Calculated properties

| Compound | Symmetry | System | Method | Remark | Result |
|---|---|---|---|---|---|
| zinc-blende AlP | F-43m | In on Al's site | hybrid DFT (HSE06) | - | d_NN(In–P) at q = 0 2.51 Å; indium displacement from the lattice site in the 0 charge state 0.04 Å |
| zinc-blende BP | F-43m | In on B's site | hybrid DFT (HSE06) | this charge state isn't settled | d_NN(In–P) at q = +1 2.29 Å; indium displacement from the lattice site in the +1 charge state 0.06 Å; d_NN(In–P) at q = 0 2.29 Å; indium displacement from the lattice site in the 0 charge state 0.05 Å |